Simulation summary

DFT-r2SCAN predicts that a freestanding 0.68 nm thick membrane with (112) surface orientation, made of niobium monoarsenide (I41md, no. 109) (6 atomic layers thick, different top and bottom surfaces, ordered adsorption of F (3.2 atoms/nm²) on the Nb-terminated top only, conduction along [11-1] at 300 K) (remark: not checked against measurements; magnetic here, unlike the bulk, perhaps spuriously; functionals differ widely on its moments; very sensitive to the Fermi level; for the clean film: gapped, so only thermal carriers conduct and the value is very unsure) has a ballistic conductance relative to the clean film along the same crystal direction of 1.36.
DFT-r2SCAN gives a free-standing 1.3 nm thick (0001) film of TaN (P-6m2) (9 atomic layers, both faces Ta-terminated, with 6.7 N atoms/nm² adsorbed in an ordered layer on the top face, 300 K, current along [1-100]) (remark: not checked against measurements; a slightly lower magnetic state may exist; for the clean film: magnetic here, unlike the bulk, perhaps spuriously; for the clean film: functionals differ widely on its moments; for the clean film: not relaxed again in its lowest spin state; for the clean film: another spin state competes) a ballistic conductance relative to the clean film along the same crystal direction of 1.10.
DFT-r2SCAN gives a freestanding 1.17 nm thick membrane with (001) surface orientation, made of tantalum monoarsenide (I41md, no. 109) (8-atomic-layer asymmetric slab, ordered H adsorption on the Ta-terminated top side at 8.4 × 10¹⁴ atoms/cm², 300 K, conduction along the high-conductance in-plane <100> axis) (remark: not checked against measurements; for the clean film: a lower magnetic state may have been missed; for the clean film: magnetic here, unlike the bulk, perhaps spuriously) a ballistic conductance relative to the clean film along the same crystal direction of 1.64.